Simulation summary

Task: estimate the r²SCAN result for Ti2NbSi2 [P4/mbm].
Answer: formation energy -0.80 eV/atom

Q: What does r²SCAN give for Ca2SeBr2 [P-3m1]?
A: The formation energy is -2.32 eV/atom.